First-principles data

When Sn7Co2Ca6 (space group C2/m) is calculated with r2SCAN, the distance between the nearest cobalt and tin atoms is 2.64 Å, the shortest Sn–Sn bond length is 2.89 Å, the distance between the nearest calcium and cobalt atoms is 3.19 Å and the distance between the nearest calcium and tin atoms is 3.24 Å.